Calculated properties

silanol-terminated SiO2(101) in the α-cristobalite structure, αOH = 4.9 OH/nm² (single silanols only), reaction Hf-O-H* + Sn(NMe2)4 → Hf-O-Sn(NMe2)3* + HNMe2 (next cycle's ligand exchange; following O-H* + HfCl4 → O-HfCl3* + HCl and then O-HfCl3* + H2O → O-HfCl2(OH)* + HCl and then O-HfCl2(OH)* + H2O → O-HfCl(OH)2* + HCl and then O-HfCl(OH)2* + H2O → O-Hf(OH)3* + HCl; the grafted Hf is bonded to one O and one OH of the surface), 1.63 nm² surface cell
functional: ωB97M-V//r²SCAN+rVV10
remark: not checked against measurements
adsorption energy prior to reaction, negative for binding: -1.56 eV
reaction energy ΔE, separated reactants → separated products: -1.09 eV
reaction energy ΔE, separated reactants → separated products, at the most favorable site found: -1.40 eV
E_rxn with the gaseous product still adsorbed, relative to the separated reactants: -2.34 eV
energy required to desorb the gaseous product: 1.25 eV